DFT results

crystal	system	theory	remark	hafnium 4f7/2 core-electron binding energy shift (ΔCEBE) from the same level in the substrate [eV]	Hf 4f7/2 CLS in the initial-state approximation, relative to the substrate peak [eV]	final-state component of the Hf 4f7/2 CLS (referenced to the substrate line) [eV]
HfO2(001) (monoclinic, clean surface)	surface Hf atom (bonded to 6 O; 0.9 Å below the adsorbate-free surface's top heavy atom) beside reacted H2O2 (split into HO2 (on Hf) and H (on O)), coverage 0.95 per nm²	r²SCAN ΔSCF on r²SCAN+rVV10 geometries	its lab check passed, but had no case like this; the surface is metastable, as it has a lower form; other products may be lower; less sure for a transition metal in a compound	0.05	-0.16	0.21